Computed values

Within r2SCAN, ZrPtGe (F-43m) (at 600 K) is found to have a lattice thermal conductivity κL of 6.9 W/mK, an isotopically pure κph of 7.0 W/mK, a lattice thermal conductivity κL for 100 nm grains of 4.5 W/mK, a thermal diffusivity due to phonons of 3.3 mm²/s, a volumetric specific heat at constant volume of 2.09 MJ/(m³ K) and an anharmonic phonon linewidth as a percentage of phonon frequency (weighted by heat capacity) of 1.0.